Computed values

1. OH-terminated amorphous SiO2 (4.1 OH nm⁻²), C atom (in C6H16NSi; bonded to H, N and 2 C; one of 2 alike) of reacted SiH3(NiPr2) (split into C6H16NSi (on O) and H (on Si)), adsorbate coverage of 0.69 per nm²: PBEsol ΔSCF on r²SCAN+rVV10 geometries (remark: not checked against measurements; one small patch, and a learned potential made the glass; the surface is metastable, as it has a lower form; other products may be lower) core-level C 1s binding-energy shift (relative to C bonded to H, N and 2 C in gaseous SiH3(NiPr2)) 0.08 eV